crystal & functional & remark & ε$_{s}$ \\
\hline
a-Zn$_{0.66}$Hf$_{0.25}$Al$_{0.09}$O$_{x}$ & r²SCAN & a learned potential made the glass & 15.6 \\
a-Sn$_{0.3}$Ga$_{0.29}$In$_{0.29}$Zn$_{0.12}$O$_{x}$ & r²SCAN & a learned potential made the glass & 15.5 \\
a-Hf$_{0.59}$La$_{0.3}$Ta$_{0.11}$O$_{x}$ & r²SCAN & a learned potential made the glass & 21.5 \\
amorphous tin hafnium oxide (Hf/(Sn+Hf) = 0.24) & r²SCAN & a learned potential made the glass & 14.6 \\
amorphous Zr63Al24Si13 oxide & r²SCAN & a learned potential made the glass & 17.2 \\
amorphous La38Al30Ge17Nb15 oxide & r²SCAN & a learned potential made the glass & 17.0 \\
a-La$_{0.34}$Si$_{0.34}$Al$_{0.16}$P$_{0.16}$O$_{x}$ & r²SCAN & a learned potential made the glass & 10.6 \\
amorphous Si67Al33 oxynitride with 38% N & r²SCAN & a learned potential made the glass & 6.92 \\
a-Ge–Si–Te (33 at.% Ge, 37 at.% Si and 30 at.% Te) & r²SCAN & a learned potential made the glass & 16.5 \\
a-Ge–Sb–Se (14 at.% Ge, 23 at.% Sb and 63 at.% Se) & r²SCAN & a learned potential made the glass & 16.2 \\
a-Al$_{0.52}$Ta$_{0.18}$Ti$_{0.17}$Si$_{0.13}$O$_{x}$ & r²SCAN & a learned potential made the glass & 11.3 \\
amorphous Nb54Ti30Si16 oxide & r²SCAN & a learned potential made the glass & 18.7 \\